formula & symmetry & case & functional & remark & result \\
\hline
LiSbF6 & R-3 & Hg substituting for Li, 1 in 4 & PBEsol+D3(BJ) & - & net spin moment of the cell 0.926 μB; largest spin moment on one atom 0.372 μB \\
trigonal In$_5$GaP$_4$Sb$_2$ & #156 & neutral In vacancy ($\mathrm{V_{In}}$) (site 5 of 5), periodic cell with 36 atoms & mBEEF & doubtful & net spin moment of the cell 0.333 μB; largest spin moment on one atom 0.083 μB \\
monoclinic La$_4$YLuO$_9$ & #8 & neutral La vacancy ($\mathrm{V_{La}}$) (site 3 of 4), periodic cell with 30 atoms & DFT-PBEsol & - & net spin moment of the cell 1 μB; largest spin moment on one atom 0.486 μB \\
chalcostibite CuSbS$_2$ & - & W-on-Cu substitution ($\mathrm{W_{Cu}}$), 1 of 8 replaced & r2SCAN+rVV10 & - & net spin moment of the cell 1 μB; largest spin moment on one atom 0.475 μB \\
orthorhombic RbGd$_2$CuS$_4$ & #63 & Bi-on-S substitution ($\mathrm{Bi_{S}}$) (next to 2 Cu), 1 of 16 replaced & DFT-HSE06 & doubtful & net spin moment of the cell 56 μB; largest spin moment on one atom 6.869 μB \\
hexagonal Ta$_3$VN$_4$ & #187 & neutral Ta vacancy ($\mathrm{Vac_{Ta}}$) (site 2 of 2), periodic cell with 32 atoms & DFT-r2SCAN & doubtful & net spin moment of the cell 0.189 μB; largest spin moment on one atom 0.037 μB \\
chalcopyrite AgInTe$_2$ & - & Mo-on-Ag substitution ($\mathrm{Mo_{Ag}}$), with 25% molybdenum & vdW-DF-cx & doubtful: the moment doesn't fit the electron count, so bands are partly filled on this k-mesh & net spin moment of the cell 0.564 μB; largest spin moment on one atom 0.407 μB \\
trigonal CoSb$_2$O$_6$ & #162 & neutral Sb vacancy ($\mathrm{V_{Sb}}$), periodic cell with 27 atoms & PBEsol+SOC & not the ground state; doubtful: the moment doesn't fit the electron count, so bands are partly filled on this k-mesh & net spin moment of the cell 10.43 μB; largest spin moment on one atom 2.330 μB; largest orbital moment on one atom, in size 0.103 μB \\
kyanite (Al$_2$SiO$_5$) & - & Bi-on-Si substitution ($\mathrm{Bi_{Si}}$) (site 1 of 2), 1 of 4 replaced & DFT (LDA) & - & net spin moment of the cell 0.998 μB; largest spin moment on one atom 0.169 μB \\
cubic Rb$_4$MoS$_4$ & #215 & neutral interstitial F ($\mathrm{F_{i}}$), periodic cell with 36 atoms & DFT-r2SCAN & - & net spin moment of the cell 7.001 μB; largest spin moment on one atom 1.305 μB \\
orthorhombic MgVO$_3$ & #63 & Sb-on-Mg substitution ($\mathrm{Sb_{Mg}}$), with 12.5% antimony & SCAN+rVV10 & - & net spin moment of the cell 9 μB; largest spin moment on one atom 1.557 μB \\
tetragonal Co$_5$Pt$_3$Pd$_2$ & #123 & Au-on-Co substitution ($\mathrm{Au_{Co}}$) (next to 4 Co, 4 Pd and 4 Pt), with 10% gold & DFT-r2SCAN & - & net spin moment of the cell 22.27 μB \\